First-principles data

r2SCAN+rVV10 predicts that interstitial Ta in Bi3SbTe6 in R-3m (an ordered alloy) (remark: this charge state isn't settled) has a Q_Bader(Ta), q = +3 of 1.35 e and a Q_Bader(Ta), q = +2 of 1.26 e.
r2SCAN meta-GGA gives a Ta dopant on a Hf site in ordered Hf0.5Zr0.5O2 in P21, No. 4 (an ordered alloy) a Q_Bader(Ta), q = -5 of 1.28 e.